First-principles data

| compound | case | functional | remark | result |
|---|---|---|---|---|
| RuAl(110) + 8.0 F/nm² (adsorbed on the bare surface) | reaction F(g) → F(surface), 1.00 nm² cell | RPBE//r²SCAN+rVV10 | r2SCAN+rVV10 missed its lab check; a rebuilt layer, which a real surface needn't reach; r2SCAN+rVV10's magnetism here may be an artefact | avg. reaction energy, zero to current coverage -4.68 eV |
| hydroxylated monoclinic HfO2(001), with 7.6 bridging OH per nm², after adsorbing 0.9 HCl per nm² | reaction HCl(g) → HCl(surface, split or whole), 1.05 nm² cell | HSE06//r²SCAN+rVV10 | not checked against measurements | avg. reaction energy, zero to current coverage -1.34 eV |
| bare Mo(110) following nitrogen adsorption, 10.7 × 10¹⁴ cm⁻² N added | reaction NH3(g) → N(surface) + 3/2 H2(g), 0.84 nm² cell | rev-vdW-DF2//r²SCAN+rVV10 | r2SCAN+rVV10 missed its lab check; a rebuilt layer, which a real surface needn't reach | avg. reaction energy, zero to current coverage -0.68 eV |
| Si(110):H, one H on each top Si atom, after substituting Cl for 0.8 H per nm² | reaction H(surface) + 1/2 Cl2(g) → Cl(surface) + 1/2 H2(g), 1.25 nm² cell | rev-vdW-DF2//r²SCAN+rVV10 | r2SCAN+rVV10 missed its lab check on metals | avg. reaction energy, zero to current coverage -1.70 eV |
| bare Pd(111) following hydrogen adsorption, 15.3 × 10¹⁴ cm⁻² H added | reaction 1/2 H2(g) → H(surface), 0.79 nm² cell | r²SCAN+rVV10 | this method missed its lab check; its electronic state is in doubt; r2SCAN+rVV10's magnetism here may be an artefact | avg. reaction energy, zero to current coverage -0.57 eV; mean reaction energy between 11.5 nm⁻² and this coverage -0.50 eV |
| initially bare bixbyite-type Y₂O₃(111) after O → 2 Cl exchange at 0.5 O sites per nm² | reaction O(surface) + Cl2(g) → 2 Cl(surface) + 1/2 O2(g), 1.94 nm² cell | RPBE//r²SCAN+rVV10 | not checked against measurements | avg. reaction energy, zero to current coverage -2.45 eV |
| rearranged variant of OH/a-Al₂O₃ after 1.8 Br-for-OH substitutions per nm² | reaction OH(surface) + 1/2 Br2(g) → Br(surface) + 1/2 O2(g) + 1/2 H2(g), 1.11 nm² cell | rev-vdW-DF2//r²SCAN+rVV10 | not checked against measurements; a rebuilt layer, which a real surface needn't reach; one patch of a glass that a learned potential made | avg. reaction energy, zero to current coverage 1.92 eV |
| bare Al(110) following sulfur adsorption, 13.3 × 10¹⁴ cm⁻² S added | reaction 1/2 S2(g) → S(surface), 0.90 nm² cell | RPBE//r²SCAN+rVV10 | r2SCAN+rVV10 missed its lab check; a rebuilt layer, which a real surface needn't reach | avg. reaction energy, zero to current coverage -2.19 eV; mean reaction energy between 8.9 nm⁻² and this coverage -2.29 eV |
| hydroxylated anatase TiO₂ (001) (4.7 terminal OH nm⁻²) loaded with 3.1 HCl nm⁻² | reaction HCl(g) → HCl(surface, split or whole), 1.28 nm² cell | HSE06//r²SCAN+rVV10 | not checked against measurements | avg. reaction energy, zero to current coverage -0.76 eV; mean reaction energy between 1.6 nm⁻² and this coverage -0.78 eV |
| bare Rh(100) following oxygen adsorption, 20.9 × 10¹⁴ cm⁻² O added | reaction O(g) → O(surface), 1.15 nm² cell | r²SCAN+rVV10 | this method missed its lab check; a rebuilt layer, which a real surface needn't reach; its electronic state is in doubt; r2SCAN+rVV10's magnetism here may be an artefact; this coverage is unstable against its neighbours, or a lower structure was missed | avg. reaction energy, zero to current coverage -4.42 eV |
| (10-10)-oriented wurtzite ZnO with 0.7 HF/nm² adsorbed on a previously adsorbate-free surface | reaction HF(g) → HF(surface, split or whole), 1.34 nm² cell | r²SCAN+rVV10 | not checked against measurements | avg. reaction energy, zero to current coverage -1.54 eV |
| β-Si3N4(0001) with 6.0 OH and 6.0 NH per nm², after replacing 6.0 OH per nm² by F | reaction OH(surface) + HF(g) → F(surface) + H2O(g), 1.50 nm² cell | rev-vdW-DF2//r²SCAN+rVV10 | not checked against measurements; the starting surface has a lower form | avg. reaction energy, zero to current coverage -0.34 eV; mean reaction energy between 4.0 nm⁻² and this coverage -0.33 eV |
| bare Cu(111) following hydrogen adsorption, 13.7 × 10¹⁴ cm⁻² H added | reaction 1/2 H2(g) → H(surface), 0.66 nm² cell | RPBE//r²SCAN+rVV10 | r2SCAN+rVV10 missed its lab check | avg. reaction energy, zero to current coverage -0.03 eV; mean reaction energy between 9.1 nm⁻² and this coverage 0.04 eV |
| monolayer MoS₂ with F_S substitutions at a density of 1.4 nm⁻² | reaction S(surface) + HF(g) + 1/2 H2(g) → F(surface) + H2S(g), 1.40 nm² cell | RPBE//r²SCAN+rVV10 | not checked against measurements | avg. reaction energy, zero to current coverage 1.94 eV |
| bare W(110) following oxygen adsorption, 4.7 × 10¹⁴ cm⁻² O added | reaction O(g) → O(surface), 0.85 nm² cell | RPBE//r²SCAN+rVV10 | r2SCAN+rVV10 missed its lab check | avg. reaction energy, zero to current coverage -6.74 eV |
| NiAl(110) + 17.3 O/nm² (adsorbed on the bare surface) | reaction O(g) → O(surface), 0.92 nm² cell | rev-vdW-DF2//r²SCAN+rVV10 | r2SCAN+rVV10 missed its lab check; a rebuilt layer, which a real surface needn't reach; r2SCAN+rVV10's magnetism here may be an artefact | avg. reaction energy, zero to current coverage -7.15 eV |